Computed values

Task: estimate the LDA result for SnSr2BaO in P4/mmm, #123.
Answer: Voigt–Reuss–Hill shear modulus 35.43 GPa, E_VRH 86.22 GPa, highest zone-center phonon frequency of the computed cell 272.7 cm⁻¹, mixing enthalpy with respect to Pm-3m Ba3SnO and Pm-3m Sr3SnO 25.72 meV atom⁻¹, νH 0.217 and polycrystalline longitudinal sound velocity 4.247 km/s

Task: estimate the PBEsol result for Sn2SrSbAs in C2/m, #12.
Answer: Voigt–Reuss–Hill shear modulus 28.07 GPa, E_VRH 69.18 GPa, highest zone-center phonon frequency of the computed cell 170.2 cm⁻¹, mixing enthalpy with respect to R-3m SrSn2Sb2 and R-3m SrSn2As2 16.11 meV atom⁻¹, νH 0.233 and polycrystalline longitudinal sound velocity 3.694 km/s